Computed values

Formula, Space group, System, observed, Theory, Remark, Work function [eV]
(0001)-oriented In3Pt2 surface, P-3m1, thickness t = 11.1 Å, -, v2-sregTM, doubtful, 4.16
La2NiSb, Pnma, "(010) surface, 11.2 Å film", -, DFT-PBEsol, -, 3.14
(101)-oriented Al3Ir2Mn surface, P4/mmm, thickness t = 11.2 Å, -, DFT-PBEsol, -, 4.44
Nb5Pd4As4, -, "(110) film, about 7 Å thick, with Pt for the outermost Pd", -, DFT-r2SCAN, -, 4.51
nickel (Ni), -, "(111)-oriented surface, thickness t = 10.0 Å", work function = 5.2 eV ((111) face), DFT-PBEsol, -, 5.21
ruthenium monoboride (RuB), -, "slab cut parallel to the (11-20) plane, ~7 Å thick, outermost Ru replaced by Co", -, DFT-HSE06, doubtful, 4.00
inverse Heusler Mn2CoGa, F-43m, "(110) surface, 4.0 Å film", -, N12, -, 3.99
RhTa8, -, "slab cut parallel to the (110) plane, ~14 Å thick, outermost Ta replaced by Nb", -, DFT-PBEsol, -, 4.63